Computed values

r2SCAN+U shifted to the HSE06 gap run on FeHP₂O₇ [P2₁/c, monoclinic] finished: RI at 589 nm (along b) = 1.72, index of refraction at 589 nm along a principal axis tilted 42° from a = 1.72, index of refraction at 589 nm for light polarized 17° from the c-axis = 1.75
DFT-r2SCAN run on LaZnZr2N4 [Cmcm] finished: imaginary part of the dielectric constant due to interband transitions at 3 eV = 2.0, imaginary part of the dielectric constant due to interband transitions at 5 eV = 6.8